Crystal & Symmetry & System & Method & Remark & Result \\
\hline
CoFe14Si & Cmmm & - & r2SCAN + SOC & - & Si orbital magnetic moment (spin quantization axis along c) -0.002 μ_B; orbital moment μL of Si for spins parallel to the a axis -0.002 μ_B \\
TaN(10-10) (P-62m) deposited on BeF2(10-10) & - & - & r2SCAN+rVV10 with HSE06 band edges & this method failed a lab check: a barrier's change between two metals on one substrate & n-type Schottky barrier 2.82 eV; p-type Schottky barrier 8.25 eV \\
Ga3ZnON3 & P1 & O antisite on the N site (O_N), 1a site at x = 0.15, y = 0.33, z = 0.44, in equilibrium with the competing phases the host would decompose into & r2SCAN with HSE06 band edges & - & energy of defect formation with the Fermi level at the gap centre -0.48 eV \\
Al3AuIrNiZr3 & P-6 & 193Ir Mössbauer resonance & r²SCAN & - & nuclear quadrupole splitting of Ir 6.77 mm/s; EFG tensor eigenvalue Vzz for Ir 43.9 ×10²¹ V/m²; Ir quadrupolar asymmetry parameter ηQ 0.00 \\